At the r2SCAN molecular dynamics level, the recoil ejection of AlF from the surface of initially bare Al(100), then modified (added F: 3.1 per nm²) (kick along the outward normal to the group AlF as a whole with ligands that it shared with its neighbours, which has 7 Al-Al and 1 F-Al bonds to the surface and whose Al lies 3.82 Å below the highest atom, 1.27 nm² cell at 0 K) (remark: not checked against measurements) shows an estimated final outward KE of escaped Al2F4 following a recoil of 5.907 eV of 0.05 eV and an estimated final outward KE of escaped AlF following a recoil of 7.201 eV of 1.71 eV.